Computed values

[GGA-PBE] hexagonal Mg2 O3 Zn1 (No. 187), uniaxial [1-100] strain of -1.2%: strain energy = 0.527 meV/atom, uniaxial stress (tension positive) = -1.147 GPa
[AM05] monoclinic Ir1 Ni5 Pt2 Si8 (No. 6): D(E) averaged from about 0.4 eV below to about 0.4 eV above EF = 0.263 states/eV per atom